With PBEsol, we obtain for BaHgGeSe₄ [Ama2] an average electron effective mass of 0.47 m0.
With PBEsol, we obtain for In₂BAlN₄ [I4̄] ((001) in-plane biaxial strain of +1%) a calculated lowest direct bandgap of 1.385 eV.